Simulation summary

1. isolated K⁰–Hf⁰ atom pair, lowest electronic state found: scalar-relativistic r2SCAN energy gap between the two lowest electronic configurations found at 1.5 Å 0.35 eV, energy gap between the two lowest electronic configurations found at 1.6 Å 0.42 eV, energy gap between the two lowest electronic configurations found at 1.8 Å 0.46 eV, energy gap between the two lowest electronic configurations found at 2 Å 0.45 eV, energy gap between the two lowest electronic configurations found at 2.2 Å 0.36 eV, energy gap between the two lowest electronic configurations found at 2.4 Å 0.30 eV